formula, space group, method, result, observed
Li2PdAu2, R-3m, DFT-r2SCAN, density ρ 11.23 g/cm³; formation energy with respect to competing phases 114 meV per atom; E_coh 3.17 eV per atom; total DOS at the Fermi energy 0.24 per eV per atom, -
CsCo2As2, I4/mmm, DFT-r2SCAN, density ρ 6.20 g/cm³; formation energy with respect to competing phases -34 meV per atom; E_coh 3.55 eV per atom; total DOS at the Fermi energy 0.35 per eV per atom, -
LiBeSb, F-43m, DFT-r2SCAN, density ρ 4.50 g/cm³; formation energy with respect to competing phases -9 meV per atom; E_coh 2.98 eV per atom, -
CaGaN, P4/nmm, DFT-r2SCAN, density ρ 4.32 g/cm³; formation energy with respect to competing phases -12 meV per atom; E_coh 4.10 eV per atom; total DOS at the Fermi energy 0.14 per eV per atom, CaGaN (phase not stated): density 4.29 g/cm³ (tetragonal)
TiMoC2, R3m, DFT-r2SCAN, density ρ 6.79 g/cm³; E_coh 6.96 eV per atom; total DOS at the Fermi energy 0.045 per eV per atom, -
half-Heusler TaRuSb, -, DFT-r2SCAN, density ρ 11.52 g/cm³; formation energy with respect to competing phases -130 meV per atom; E_coh 6.03 eV per atom, -
ThCo2B2, I4/mmm, DFT-PBEsol, density ρ 10.05 g/cm³; total DOS at the Fermi energy 0.34 per eV per atom, -
RaTaN2, P4/nmm, r²SCAN+rVV10, density ρ 8.07 g/cm³; E_coh 6.11 eV per atom; total DOS at the Fermi energy 0.336 per eV per atom, -